Computed values

| Compound | Space group | Case | Method | Result |
|---|---|---|---|---|
| C₅H₄N₂O₂ | P2₁/m, No. 11 | P = 2 GPa | HISS | calculated minimum direct band gap 4.887 eV; hole effective mass m_h* harmonically averaged over directions 6.322 mₑ |
| Al₅Ga₂P₆As | R3m, No. 160 | P = 3 GPa | SCAN+rVV10 | calculated minimum direct band gap 2.243 eV |
| In₂Al₂B₃N₇ | Imm2, No. 44 | - | DFT-HSE06 | calculated minimum direct band gap 2.865 eV |
| Sr₂MgS₃ | P3̄m1, No. 164 | - | DD-PBE0 | calculated minimum direct band gap 4.354 eV |